Task: estimate the r2SCAN+rVV10 result for LiHg2GaSe4 (space group I-4).
Answer: electron effective mass for density of states calculations 0.13 m0, smallest principal value of the conduction-band effective mass tensor 0.13 m0, m*_e along the heaviest axis 0.15 m0, interband spacing to the next-higher band at the electron band edge 2.04 eV, hole density-of-states effective mass 2.29 m0 and smallest principal effective mass of holes 0.82 m0

Q: What does DFT (r2SCAN) give for Zr2Ga (space group P63/mmc)?
A: The calculated density is 7.00 g/cm3, the energy relative to competing phases is 39 meV per atom, the atomization energy per atom is 5.23 eV/atom and the DOS at the Fermi level is 0.92 per eV per atom.

Task: estimate the DD-r2SCANH with spin-orbit coupling result for Tl2BrCl (space group R-3m).
Answer: calculated band gap E_g 3.31 eV

Q: What does r2SCAN+rVV10 give for NiNbTe5 (space group Cmcm)?
A: The ΔE_f is -0.38 eV/atom.

Task: estimate the DFT (PBEsol) result for bismuth monotelluride (BiTe) (space group P-3m1) (wavelength: 250, thickness: 10).
Answer: planar-surface α_s 26 %, visible light transmission (VLT) at 10 nm film thickness 9 %, energy width of the hyperbolic regime 0.00 eV and polarization contrast in reflectance at 250 nm 19 points

Task: estimate the DFT (PBE) result for HgSr5Ge2 (space group I4/mcm).
Answer: spin polarization P of the electric current (P < 0 for minority spin) 0.0 %

Q: What does r2SCAN, of the electrons alone give for CsHgSbSe3 (space group Cmc21)?
A: The n is 2.789 and the birefringence δ is 0.793.

Q: What does Boltzmann equation in PET-MAD, on a structure that the potential relaxed and DFT didn't give for LaLiGe2N4 (space group I-4) (temperature: 300, grain: 20)?
A: The ratio of coherences' conductivity κ_C to total lattice thermal conductivity at 300 K (Boltzmann equation, machine-learned force field) is 5 %, the relative contribution of four-phonon processes to the scattering of heat-carrying modes at 300 K, from the Boltzmann transport equation with a machine-learned potential is 6 %, the thermal-conductivity-weighted median phonon mean free path at 300 K from the BTE with a machine-learning interatomic potential is 26.1 nm and the mean LTC in 20 nm grains at 300 K from Boltzmann transport calculations using a machine-learned force field is 2.17 W/(m·K).